1. 4H-SiC, Li interstitial, 4H structure, net charge +1: DFT-r2SCAN lithium–carbon distance for the 4 closest carbon neighbors 1.89 Å, spring constant along the Li–C axis for each of the 4 nearest C atoms 5.1 eV/Å², lithium–silicon distance for the 6 closest silicon neighbors 2.26 Å, spring constant along the Li–Si axis for each of the 6 nearest Si atoms 4.9 eV/Å²